[HSE06 + transition-state theory with r2SCAN prefactors] H interstitial defect in amorphous InGaZnO4, cooling rate = 270 K/ps, mean over sites (remark: a learned potential made the glass; not checked against measurements): log₁₀ Γ (Γ in s⁻¹), minimum-barrier O-to-O proton hop, charge +1, T = 100 °C = 5.0, log₁₀ Γ (Γ in s⁻¹), minimum-barrier O-to-O proton hop, charge +1, T = 250 °C = 7.3, log₁₀ Γ (Γ in s⁻¹), minimum-barrier O-to-O proton hop, charge +1, T = 400 °C = 8.6